Computed values

r²SCAN gives O-deficient site (V_O) with added S close to the a-SiO2/a-InGaZnO4 interface (6.4 Å into the amorphous InGaZnO4 from interface 1) (remark: one site in one model; one charge is only metastable; the glass itself may hold the carrier; includes a wider rearrangement of the stack; an unsure charge correction; the same calculation in HSE06 missed its lab check) a thermodynamic transition level ε(+4/+3) relative to the valence band maximum of amorphous InGaZnO4 of 2.02 eV.